Computed values

At the GGA-PBEsol level, monoclinic AgGaSe2O8 (space group C2/m, no. 12) shows a CBM effective mass of 0.41 m₀.

According to r2SCAN meta-GGA, Zn4SeTe2S (space group Cm) (+1.6% uniaxial strain along [001], other dimensions held) has a CBM effective mass of 0.15 m₀.

At the r2SCAN+D3(BJ) level, triclinic C6H4ClNO2 (space group P-1, no. 2) (3 GPa) (remark: doubtful: the cell isn't fully relaxed) shows a CBM effective mass of 1.14 m₀.

At the GGA-PBEsol level, monoclinic SnGe4S2Te3 (space group Cm, no. 8) (remark: doubtful: the gap is so narrow that the bands may be inverted) shows a CBM effective mass of 0.12 m₀.

At the DFT-LDA level, cubic SnS2 (space group Fd-3m, no. 227) (2 GPa) shows a CBM effective mass of 0.39 m₀.

According to r2SCAN+D3(BJ), triclinic CH7F5N6O2S (space group P-1, no. 2) (2 GPa) (remark: doubtful) has a CBM effective mass of 7.51 m₀.

According to LAK, trigonal GaSiO3 (space group P-31m, no. 162) (strained +0.75% in shear between [1-100] and [0001]) (remark: doubtful: the cell may not be fully relaxed) has a CBM effective mass of 0.40 m₀.

At the GGA-PBEsol level, NaHCl2 (space group Pnnm) (+4.5% uniaxial strain along [010]) shows a CBM effective mass of 0.42 m₀.

According to GGA-PBEsol, cubic CsKNaYCl6 (space group F-43m, no. 216) has a CBM effective mass of 0.90 m₀.

According to GGA-PBEsol, tetragonal CuAgCrO4 (space group I-4, no. 82) has a CBM effective mass of 0.59 m₀.

At the r2SCAN meta-GGA level, monoclinic Zn2SeTe (space group Cm, no. 8) shows a CBM effective mass of 0.13 m₀.

At the WC level, cubic BaO (space group Pm-3m, no. 221) (with the lattice vectors of SrO) shows a CBM effective mass of 0.41 m₀. Experimentally, unstrained BaO (phase not stated) has an electron mass of 0.86 m_e (500 to 700 K, polaron, Hall mobility).